Simulation summary

r2SCAN meta-GGA run on NiVO4 (space group C2/m, #12), (001) face, 18.0 Å slab finished: theoretical band gap = 0.00 eV